Computed values

formula; space group; case; functional; theoretical energy gap [eV]
InGa2AlO6; No. 148; +1.5% biaxial strain parallel to (0001); DD-RSH-CAM; 5.60
Pd7Zn; Fm-3m; on the lattice of Au7Zn; HSE06; 0.00